Computed values

PbBrCl (space group Pnma) / r2SCAN / net magnetic moment μ: 0.00 μB/atom
PClF2 (space group P2_1/m) / r2SCAN+rVV10 / net magnetic moment μ: 0.00 μB/atom
BaAlGeH (space group P3m1) / r2SCAN / net magnetic moment μ: 0.00 μB/atom
Pt2Al3Si (space group Pn-3m) / r2SCAN+rVV10 / net magnetic moment μ: 0.00 μB/atom
Ni5InP (space group P4/mmm) / r2SCAN / net magnetic moment μ: 0.00 μB/atom
Rb2ZrAs2 (space group I-42d) / r2SCAN+rVV10 / net magnetic moment μ: 0.00 μB/atom
CsAgMgTe2 (space group I-4m2) / r2SCAN+rVV10 / net magnetic moment μ: 0.00 μB/atom
InTiS2 (space group R-3m) / r2SCAN+rVV10 / net magnetic moment μ: 0.00 μB/atom
TaS2 (tantalum disulfide) (space group C2/m) / optB86b-vdW / net magnetic moment μ: 0.00 μB/atom
RhTe6Cl3 (space group R-3c) / r2SCAN+D4 / net magnetic moment μ: 0.00 μB/atom
ordered Rb0.25Na0.75MgF3 (space group Cmcm) / r2SCAN / net magnetic moment μ: 0.00 μB/atom
Ca2AuIn (space group P4/mmm) / PBE / net magnetic moment μ: 0.00 μB/atom
Na2BaHgSb2 (space group P3m1) / r2SCAN / net magnetic moment μ: 0.00 μB/atom
Tl2MgZrS4 (space group C2/c) / r2SCAN / net magnetic moment μ: 0.00 μB/atom
Cs2Ni(NO3)4 (space group P-1) / r2SCAN+U (remark: the magnetic order is undecided) / net magnetic moment μ: 0.11 μB/atom
BaCuZnH (space group P4/nmm) / r2SCAN / net magnetic moment μ: 0.00 μB/atom
HgI2 (mercuric iodide) (space group P-3m1) / r2SCAN+D4 / net magnetic moment μ: 0.00 μB/atom
brannerite cadmium metavanadate / r2SCAN / net magnetic moment μ: 0.00 μB/atom
LiMn2FeO6 (space group R3) / HSE06 / net magnetic moment μ: 0.10 μB/atom
ScInO2 (space group R3m) / r2SCAN+rVV10 / net magnetic moment μ: 0.00 μB/atom
Mg6COF6 (space group Fm-3m) / r2SCAN / net magnetic moment μ: 0.00 μB/atom
MgCuSn (space group F-43m) / r2SCAN / net magnetic moment μ: 0.00 μB/atom
KTeSe (space group I-42d) / r2SCAN+rVV10 / net magnetic moment μ: 0.00 μB/atom
Ba2TiGe2O8 (barium titanium germanate) (space group P4bm) / r2SCAN / net magnetic moment μ: 0.00 μB/atom
SrAcAlO4 (space group I4mm) / PBEsol / net magnetic moment μ: 0.00 μB/atom
BeAuScS3 (space group P3m1) / r2SCAN / net magnetic moment μ: 0.00 μB/atom
La2ZnAl3 (space group R-3m) / r2SCAN+rVV10 / net magnetic moment μ: 0.00 μB/atom
HfTiRe (space group I4mm) / r2SCAN / net magnetic moment μ: 0.39 μB/atom
InNbTe2 (space group P-6m2) / vdW-DF3-opt2 / net magnetic moment μ: 0.00 μB/atom
NaPoI (space group P4/nmm) / PBE / net magnetic moment μ: 0.00 μB/atom
Th2Sb2AsS (space group P21/m) / r2SCAN+rVV10 / net magnetic moment μ: 0.00 μB/atom
Na2SnI4 (space group Fmmm) / r2SCAN / net magnetic moment μ: 0.00 μB/atom